Simulation summary

Compound & Symmetry & Case & Theory & Net magnetic moment [μB/atom] \\
\hline
CdCo$_{2}$F$_{6}$ & P$\bar{3}$1m & (10$\bar{1}$1) face, d$_{slab}$ = 13.2 Å & r2SCAN+rVV10 & 0.67 \\